DFT results

According to r2SCAN, BaSrO₂ (space group P4/mmm, No. 123) has a density of 5.51 g/cm³, an energy above competing phases of 52 meV/atom and a cohesive energy of 5.19 eV/atom.

At the r2SCAN+rVV10 level, Tl₂SiS₃ (space group P1̄, No. 2) shows a net moment of 0.00 μB per atom.

At the r2SCAN level, NdFe₄B₄ (space group P4₂/n, No. 86) shows a density of 6.98 g/cm³, an energy above competing phases of 47 meV/atom and a states at Fermi level of 0.42 per eV per atom.

At the r2SCAN+rVV10 level, a (0001) slab of TaS (space group P6₃/mmc, No. 194) shows a surface energy of 1.09 J/m².